Q: What does detailed balance with unit sticking on optB88-vdW//rev-vdW-DF2 give for SiH4 adsorbed on Si-terminated IrSi(011) (axes b < a < c) (remark: the same calculation in rev-vdW-DF2 missed its lab check on binding energies; some starts fell apart, so it may be short-lived)?
A: The log10(k<sub>des</sub>/s⁻¹) at 200 °C is 11.2, the log10(k<sub>des</sub>/s⁻¹) at 300 °C is 11.6 and the log10(k<sub>des</sub>/s⁻¹) at 400 °C is 11.8.

Task: estimate the detailed balance with unit sticking on RPBE//rev-vdW-DF2 result for Al(N(CH<sub>3</sub>)<sub>2</sub>)2Cl on Al/Rh-terminated RhAl(110) (remark: the same calculation in rev-vdW-DF2 missed its lab check on binding energies).
Answer: log10(k<sub>des</sub>/s⁻¹) at 200 °C 8.7, log10(k<sub>des</sub>/s⁻¹) at 300 °C 10.6 and log10(k<sub>des</sub>/s⁻¹) at 400 °C 11.9

Q: What does detailed balance with unit sticking on RPBE//rev-vdW-DF2 give for adsorbed PtF<sub>4</sub> on the Si-terminated (011) facet of PtSi (axes chosen so that b < a < c) (remark: the same calculation in rev-vdW-DF2 missed its lab check on binding energies)?
A: The log10(k<sub>des</sub>/s⁻¹) at 200 °C is -30.1, the log10(k<sub>des</sub>/s⁻¹) at 300 °C is -21.9 and the log10(k<sub>des</sub>/s⁻¹) at 400 °C is -16.3.

Q: What does detailed balance with unit sticking on rev-vdW-DF2 give for surface-bound CH<sub>3</sub>N(CH<sub>3</sub>)CH<sub>2</sub>CH<sub>2</sub>NCH<sub>2</sub> on silicon-terminated CoSi<sub>2</sub>(111) (remark: this method missed its lab check on binding energies)?
A: The log10(k<sub>des</sub>/s⁻¹) at 200 °C is -0.2, the log10(k<sub>des</sub>/s⁻¹) at 300 °C is 3.4 and the log10(k<sub>des</sub>/s⁻¹) at 400 °C is 5.9.

Task: estimate the detailed balance with unit sticking on RPBE//rev-vdW-DF2 result for surface-bound AlHF<sub>2</sub> on aluminum-terminated Al<sub>3</sub>Ta(110) (remark: the same calculation in rev-vdW-DF2 missed its lab check on binding energies).
Answer: log10(k<sub>des</sub>/s⁻¹) at 200 °C 1.5, log10(k<sub>des</sub>/s⁻¹) at 300 °C 4.2 and log10(k<sub>des</sub>/s⁻¹) at 400 °C 6.1

Task: estimate the detailed balance with unit sticking on optB88-vdW//rev-vdW-DF2 result for H<sub>2</sub>/C49-TiSi<sub>2</sub>(021) (Si-terminated, a < c < b) (remark: the same calculation in rev-vdW-DF2 missed its lab check on binding energies).
Answer: log10(k<sub>des</sub>/s⁻¹) at 200 °C 11.0, log10(k<sub>des</sub>/s⁻¹) at 300 °C 10.9 and log10(k<sub>des</sub>/s⁻¹) at 400 °C 10.9

Q: What does detailed balance with unit sticking on RPBE//rev-vdW-DF2 give for HF on Mo(321) (remark: the same calculation in rev-vdW-DF2 missed its lab check on binding energies)?
A: The log10(k<sub>des</sub>/s⁻¹) at 200 °C is 11.8, the log10(k<sub>des</sub>/s⁻¹) at 300 °C is 12.3 and the log10(k<sub>des</sub>/s⁻¹) at 400 °C is 12.6.

Q: What does detailed balance with unit sticking on r²SCAN+rVV10//rev-vdW-DF2 give for CO on (110)-oriented tetragonal MoSi<sub>2</sub> with a mixed Mo/Si terminating layer (remark: the same calculation in rev-vdW-DF2 missed its lab check on binding energies)?
A: The log10(k<sub>des</sub>/s⁻¹) at 200 °C is -5.9, the log10(k<sub>des</sub>/s⁻¹) at 300 °C is -2.2 and the log10(k<sub>des</sub>/s⁻¹) at 400 °C is 0.4.